CoRhTi4 (space group P4/mmm), Rh_Co^{×}, 24-site supercell, all Δμ = 0 relative to the elemental phases | hybrid DFT (HSE06) (remark: doubtful: it includes the strain energy of another functional's geometry) | formation energy: -1.2 eV
L12 TaRh3 (space group Pm-3m), Cu substituting for Ta, 1 in 8 | DFT (r2SCAN) | lattice constant a: 3.854 Å | mean distance from the doped site to its 12 nearest neighbours: 2.720 Å | change in volume per atom: -0.775 %
BiCa2SbO6 (space group R3), Bi_i^{×}, 40-site supercell, all Δμ = 0 relative to the elemental phases | optB86b-vdW (remark: doubtful: it includes the strain energy of another functional's geometry) | formation energy: 4.5 eV
InLa2Ge (space group Amm2), (010) face, d_slab = 4.6 Å | DFT (r2SCAN) | work function: 3.0 eV
Li2BaSiSTe2Se (space group Cm) | DFT-PBEsol | formation energy: -1.1 eV/atom
Sn2HgBi2 (space group P-1), (001) surface, 11.5 Å film | DFT (r2SCAN) | density of states within about 0.2 eV of the Fermi level: 0.529 states/eV per atom
Zn2CdMgTe4 (space group R3m), (11-20) face, d_slab = 11.0 Å | DFT (LDA) | electron affinity: 3.7 eV
Ga3NAsSb (space group Cm) | DFT-PBEsol | bulk modulus: 79 GPa
Cu2AgNi (space group P4/mmm), Ni_Cu^{×}, 32-atom supercell | BLYP | density of states within about 0.4 eV of the Fermi level: 0.758 states/eV per atom
SnGa3Ni4Sr2 (space group C222), Zn_Ni (site 2 of 3), substitution level 1/12 | r²SCAN+rVV10 | density of states within about 0.4 eV of the Fermi level: 0.566 states/eV per atom
rock-salt titanium monocarbide (space group Fm-3m), Re_Ti, substitution level 1/16 | hybrid DFT (HSE06) (remark: doubtful) | substitution energy: 2.5 eV
La3IrPt2 (space group C2/m) | hybrid DFT (HSE06) | density of states within about 0.4 eV of the Fermi level: 0.481 states/eV per atom
AlCu2Pt (space group F-43m), (110) face, d_slab = 8.4 Å | hybrid DFT (HSE06) | work function: 4.9 eV
ZrRhZnIn (space group F-43m), neutral Zn vacancy, 32-atom cell, from the pure elements | SevenNet-0 (machine-learned potential) | formation energy: 0.1 eV
VAg2AsO6 (space group P-1), Hf_V, substitution level 1/4 | r²SCAN+D3(BJ) (remark: doubtful: it includes the strain energy of another functional's geometry) | substitution energy: -1.2 eV
La2AsSb (space group P4/mmm), (110) face, d_slab = 12.6 Å | TASK | electron affinity: 3.2 eV